First-principles data

r2SCAN+rVV10 run on α-AlF3(11-20), ligand transfer F* + B(CH3)3 → CH3* + BF(CH3)2, which hands CH3 to a top Al atom (originally bonded to 5 F), 1.39 nm² cell finished: C-Al distance of the newly formed bond in the product = 1.93 Å
HSE06 run on ordered Hf0.5Zr0.5O2 (Pc, monoclinic), Ta at the Hf position adjacent to La at the Hf position, polar orthorhombic phase, Hf and Zr in alternate (001) planes, charge -1, spin 1/2, about C1 symmetry, nucleus: O with 1 Hf at 2.12 Å, 2 Zr at 2.15 to 2.23 Å and 1 Ta at 2.23 Å, 2.23 Å from the atom with the most spin finished: isotropic hyperfine interaction with the oxygen-17 nucleus = 0.01 MHz, ¹⁷O anisotropic hfi parameter (A∥ − a)/2 = -3.29 MHz, e²qQ/h for ¹⁷O = -0.70 MHz, asymmetry of the EFG tensor = 0.63, Voronoi spin population of the atom = 0.034 electrons, site-projected net spin of p character (PAW sphere) = 0.008 electrons
RPBE run on 2H-MoS2, O at the S position adjacent to N at the S position, 2H, expt. lattice, q = -1, defect point group C_3v finished: mean N–Mo distance (defect N to 3 Mo neighbours) = 2.030 Å, mean O–Mo distance (defect O to 3 Mo neighbours) = 2.094 Å
r2SCAN+rVV10 run on B2H6* on bixbyite Y2O3(111) fluorinated with 3.1 bridging F per nm², coverage 0.52 per nm², reacted: 1 of its B on 1 O and 1 Y, 1 of its B on 1 Y, 2 of its H on 1 Y, rearranged, and in the adsorbate 1 B-H bond opened (remark: not checked against measurements; other products may be lower) finished: adsorption energy of the reacted state relative to the gas-phase molecule (negative if exothermic) = -1.94 eV
r²SCAN run on anatase (O2Ti), N at the O position, spin state with total moment 2 μB for defect charge +3 and 1 μB for defect charge +2, metastable form of the defect at charge +3 (remark: one charge is never the lowest (negative U); a lower electronic state was found) finished: ΔQ (+3/+2) = 4.45 amu^½ Å, max. atomic displacement, +3/+2 = 0.70 Å
rev-vdW-DF2 run on Nb in place of one W atom in the top plane of the W(100) surface finished: vertical position of Nb above the clean surface's outermost atoms = 0.13 Å, Δr(Nb) relative to the lattice site = 0.13 Å, Nb–W nearest-neighbour distance = 2.59 Å, partial charge on Nb from Bader analysis = 0.52 e, Δr_max (host atoms) = 0.06 Å
r2SCAN+rVV10//rev-vdW-DF2 run on scission of SiH3CH3* into CH3* and SiH3* on Si-terminated MoSi2 (112) in its tetragonal form, precovered with 1.8 C6H6 per nm², 1.65 nm² of surface per periodic cell (remark: not checked against measurements; an adsorbed state may be short-lived) finished: reaction energy with each species adsorbed separately = -0.59 eV
scalar-relativistic r2SCAN run on isolated neutral Os–Ir diatomic system, collision: head-on, energy: CM frame, electronic state: lowest found (remark: not checked against measurements; lacks spin-orbit coupling, which matters here) finished: classical turning point at 1 eV = 1.759 Å, classical turning point at 3 eV = 1.708 Å, classical turning point at 10 eV = 1.592 Å, classical turning point at 30 eV = 1.433 Å, classical turning point at 100 eV = 1.216 Å
r2SCAN+rVV10 run on adjacent Nb-on-W and C-on-Se substitution pair in suspended monolayer 2H-WSe2 (remark: such values missed their lab check) finished: transition level ε(−/2−) measured from the VBM = 2.03 eV, transition level ε(−/2−) measured down from the CBM = -0.33 eV, (-1/-2) charge transition level relative to the vacuum level = -3.31 eV
HSE06 run on near-interface oxygen vacancy in a-La2O3/a-SiO2, depth 4.9 Å in a-La2O3 from interface 2, site with 4 La bonds, Fermi level at the a-La2O3 valence-band maximum, referenced to O2 molecules (remark: one site in one model; the defect moves or rebonds away from this site; a lower structure may be missing; not checked against measurements) finished: E_f (q = +2) = -1.71 eV
HSE06 run on SiO2/4H-SiC stack with (0001) and (000-1) interfaces (model 4), added F atom (bonded to 1 Si at 1.78 Å; 0.6 Å into the amorphous SiO2 from the interface at the Si face (0001) of 4H-SiC) at a regular C-C bond with added 2 F (charge -2; 0.2 Å into the amorphous SiO2 from the interface at the Si face (0001) of 4H-SiC) in a stack (remark: one small model of the interface; the passivant doesn't stay bonded at the defect) finished: ground-state IAO charge of F = -0.56 e
rev-vdW-DF2 run on CH4_ads on rhodium (100) finished: d_max(C-H) within the adsorbate = 1.11 Å
rev-vdW-DF2 run on RuCp2 adsorbed on bare TaC(100), coverage 0.78 per nm², intact (remark: the same calculation in r2SCAN+rVV10 missed its lab check; partly dissociated, with a bond stretched by over 18%) finished: binding energy to the surface (negative if bound) = -0.90 eV
rev-vdW-DF2 run on reaction SiIN(C(CH3)(NCH(CH3)2))(CH(CH3)2)* → SiN(C(CH3)(NCH(CH3)2))(CH(CH3)2)* + I* at the Ni/Si-terminated NiSi(010) surface, with lattice constants b < a < c finished: stretched Si-I bond length in the TS geometry (bond breaking) = 3.08 Å, imaginary frequency of the transition state (magnitude, rigid slab) = 30 cm^-1, q_Bader(ads) at the TS = -0.75 e, zero-point energy correction to the forward activation energy = -0.02 eV
r²SCAN run on ordered In0.25Al0.75As (P-43m, cubic), Ar interstitial defect, atomically ordered alloy finished: nearest-neighbor Ar-Al distance (charge state +2) = 2.59 Å, nearest-neighbor Ar-Al distance (charge state 0) = 2.63 Å
r²SCAN run on amorphous In-Ga-Zn oxide (In:Ga:Zn = 2:1:3), In atom (bonded to 6 O; to 5 O without the defect; 3.92 Å from the defect) at interstitial H (charge -1; as H on metal; nearest metals Zn at 1.5 Å, Zn at 1.8 Å, Zn at 1.9 Å, Zn at 2.9 Å and Zn at 3.4 Å) (remark: such values missed their lab check, which had only other elements; a learned potential made the glass; usually not the lowest form at this charge; includes a lasting rearrangement of the glass) finished: ¹¹⁵In nuclear quadrupole coupling constant (C_Q) = 306 MHz, asymmetry η_Q of the quadrupole coupling tensor = 0.88
GGA-PBEsol run on AlN(10-10) passivated with one NH2 group on every outermost Al and one H atom on every outermost N, band of the bend of NH bonded to three Al (the highest in wavenumber of 4 such; one mode per cell) at the reacting site before the step N-H* + N-Hf(NH2)3* → (N)2Hf(NH2)2* + NH3 (earlier: HfCl4 binds at N-H and loses Cl as HCl, then NH3 replaces the grafted group's Cl with NH2, releasing HCl (three times)), cell covering 0.9 square nanometres (remark: another conformer than in r2SCAN+rVV10) finished: ν̃_harm = 1081 cm^-1
ωB97X-D3(BJ) run on gaseous TeCl(NHtBu)⁻, doublet, anion of: (tert-butylamido)chlorotellurium finished: vibrational zero-point energy = 3.765 eV
DD-RSH-CAM run on rutile F2Mg, Pb at the Mg position (remark: a charge may not be stable) finished: zero-phonon line (ZPL) for electron capture at q = +1 = 8.19 eV, Franck–Condon shift for electron capture at charge +1 = 2.17 eV, ⟨ħω⟩ (e⁻ capture, initial q = +1) = 67 meV, HR factor S, lower limit (e⁻ capture, charge state +1) = 32.5, classical nonradiative multiphonon (NMP) barrier for electron capture in charge state +1 = 4.17 eV, emission peak energy for radiative electron capture in charge state +1 = 6.02 eV
DD-RSH-CAM run on cubic La2O3 (Ia-3, cubic), C at the La position, Wyckoff 24d, CN = 6 (O), d_avg = 2.45 Å (remark: a lower state may be missing; this method missed its lab check) finished: most positive stable charge = 1 e, lowest stable charge state = -1 e
PBE0-D3(BJ)/SMD//B3LYP-D4 run on the aqueous cleavage of the Si-H bond of Si(SiH3)2(OH)-H (a cluster model of silicon) by acid hydrolysis with H3O⁺, 3 further explicit waters, etchant at 1 mol/L, direct path with no adduct (remark: this method missed its lab check; probably too high, as the hydronium must stay beside the bond) finished: maximum Gibbs energy rise from the reactants or any minimum to a later transition state at 25 °C = 108.3 kJ/mol, log10 of the per-bond transition state theory rate in s⁻¹ at 25 °C in 1 M etchant = -6.2
ωB97X-D3(BJ) run on the transition state of the gas-phase protolysis Rh(MeCp)(chd) + HBr → Rh(chd)Br + MeCpH, singlet path; MeCpH: 1-methylcyclopentadiene, chd: 1,3-cyclohexadiene finished: length of the breaking Rh–C bond = 2.22 Å, bond order (Mayer) of the Rh–C bond undergoing cleavage = 1.62, length of the breaking H–Br bond = 2.00 Å, bond order (Mayer) of the H–Br bond undergoing cleavage = 0.36, Rh-Br distance (forming bond) = 3.70 Å, forming-bond Rh-Br Mayer BO = 0.07
DD-PBE0 on HSE06 geometries run on ferroelectric orthorhombic HfO2, O-site vacancy adjacent to Si at the Hf position, charge -3, spin 1/2, on the O site with 3 Hf at a mean 2.10 Å, about C1 symmetry, nucleus: Hf with 6 O at 2.03 to 2.23 Å, 3.14 Å from the atom with the most spin (remark: the electron may be partly the host's own) finished: Voronoi spin population of the atom = 0.233 electrons
HSE06-D3(BJ)//r2SCAN+rVV10 with a CCSD(T) cluster correction run on siloxane-terminated α-quartz SiO2(0001), bare, etch step (*O)3SiF + HF(g) + NH3(g) → (*O)2SiF2 + *OH + NH3(g) (HF breaking the Si-O back bond, with NH3 as the proton's relay; once the site has reacted with 1 HF), computational cell spanning 1.44 nm² in the surface plane (remark: not checked against measurements) finished: simultaneous adsorption energy of both reactant molecules (below zero when bound) = -0.84 eV, reaction energy ΔE_r (free reactants → free products) = -0.16 eV, reaction energy before product desorption (relative to isolated reactants) = -0.65 eV, energy required to desorb the volatile reaction product = 0.49 eV
r2SCAN with a full core hole run on indium zinc oxide (amorphous, 1 In per 2 Zn), O atom (neighbours Zn at 2.00 Å (which has 3 O), Zn at 2.02 Å (4 O), In at 2.11 Å (4 O), In at 2.31 Å (6 O); 2.66 Å from the defect) at an O vacancy (charge 0; the missing O was bonded to 2 In and 2 Zn; nearest metals In at 1.8 Å, Zn at 1.8 Å, Zn at 2.5 Å, In at 2.7 Å and Zn at 3.1 Å), broadened by 1 eV, energy scale aligned to the experimental peak of ZnO (remark: such values missed their lab check; a learned potential made the glass) finished: O K-edge XANES onset energy at σ = 0.25 Mb = 531.43 eV, absorption-weighted mean photon energy ⟨E⟩ at the O K edge from 528 to 548 eV = 538.26 eV, energy position of peak 1 of 2 in the O K-edge X-ray absorption near-edge structure = 534.2 eV, position of the 2nd of 2 oxygen K-edge absorption peaks = 546.0 eV
HSE06 on r2SCAN+rVV10 geometries run on Hf0.5Zr0.5O2 (polar orthorhombic, No. 29) doped with Y and W on 6.25% and 3.12% of the cation sites respectively, cell relaxed to zero stress, single Zr15Hf14Y2WO64 SQS, lowest-energy polarization inversion path found with no imposed uniformity, 32 f.u. (remark: the saddle is unconfirmed) finished: calculated band gap (at the transition state) = 4.5 eV
optB88-vdW//rev-vdW-DF2 run on atomic H adsorbed on Al-terminated θ-CuAl2(001) precovered with 16.4 H per nm², 1.83 nm² cell (remark: the same calculation in rev-vdW-DF2 missed its lab check on clean surfaces; the surface itself rearranges; may include a further rebuilding of the surface; the clean surface's cell may differ in width) finished: shift in adsorption energy vs. the clean surface (positive if weaker) = 0.02 eV
PBEsol on rescaled r2SCAN geometries run on NbSi2 (P6222, hexagonal), free-standing wire, 0.48 nm across and running along [0001],, 8 atoms per unit cell, composition Nb3Si5 (remark: partly reconstructed from the ideal cut) finished: Fermi-level DOS per atom = 0.313 states/(eV atom)
r2SCAN+rVV10 run on a shorted capacitor of polar (Pca21) HfO2 (001) between W(110) electrodes, 8 cation planes thick, bcc W strained to fit the film, abrupt single-domain model, polarization counted from cubic fluorite, with 1 O added for each outermost cation at its top interface, polarized toward the top interface, planes counted from the interface that the polarization points away from (remark: not checked against measurements) finished: out-of-plane polar offset Δz(cation–anion) at cation plane 2 = 0.27 Å, out-of-plane polar offset Δz(cation–anion) at cation plane 3 = 0.28 Å, out-of-plane polar offset Δz(cation–anion) at cation plane 4 = 0.28 Å, out-of-plane polar offset Δz(cation–anion) at cation plane 5 = 0.28 Å, out-of-plane polar offset Δz(cation–anion) at cation plane 6 = 0.28 Å, out-of-plane polar offset Δz(cation–anion) at cation plane 7 = 0.28 Å
CCSD(T)//ωB97X-D3(BJ) run on gas-phase dissociative electron attachment e⁻ + Zr(MeCp)(OMe) → Zr(OMe)⁻ + MeCp (remark: not checked against measurements) finished: thermochemical threshold E_th(0 K) = 4.09 eV
HSE06 on r2SCAN geometries run on indium zinc oxide (amorphous, 1 In per 5 Zn), O atom (bonded to 4 Zn; 3.68 Å from the defect) at an O vacancy (charge +2; the missing O was bonded to 3 In and 1 Zn; nearest metals In at 2.3 Å, In at 2.4 Å, In at 2.7 Å, Zn at 2.8 Å and Zn at 3.2 Å) (remark: such values missed their lab check; a learned potential made the glass) finished: C_Q(¹⁷O) = -2.04 MHz
HSE06 run on cubic diamond (C), substitutional Na atom, N↑ − N↓ equivalent to 1 μB at q = -2 and 0 μB at q = -3 (remark: an unsure charge correction; such values missed their lab check) finished: emission bandwidth at 0 K for electron capture by a center of charge -2 = 0.16 eV, emission FWHM at 0 K for hole capture in charge state -3 = 0.15 eV